DFT results

orthorhombic Nb7Mo5 [Cmmm, no. 65] by BEEF-vdW => density of states within about 0.4 eV of the Fermi level 0.857 states/eV per atom
tetragonal DyFeSi [P4/nmm, no. 129] by GGA-PBEsol => volume 17 Å³/atom
cubic Mg7Sc [Fm-3m, no. 225] by GGA-PBEsol => density of states within about 0.4 eV of the Fermi level 0.741 states/eV per atom
hexagonal ordered Ti2Sn0.5Si0.5N [P-6m2, no. 187], point defect Cl_{N}, 1 in 8 by DFT-LDA (remark: doubtful: it includes the strain energy of another functional's geometry) => substitution energy 4.2 eV